Simulation summary

amorphous InGaZnO4 with a low mass density of 5.53 g cm⁻³, Ga atom (bonded to 4 O; 2.70 Å from the defect) at interstitial H (charge -1; as a hydroxyl; nearest metals Zn at 2.5 Å, Zn at 2.5 Å, In at 2.6 Å, Ga at 2.7 Å and Ga at 2.9 Å) by LAK on r²SCAN geometries (remark: such values missed their lab check; a learned potential made the glass; metals trap two of the electrons, and in HSE06 such forms are almost never as stable as charge +1) → NQCC C_Q for Ga-71 -9.9 MHz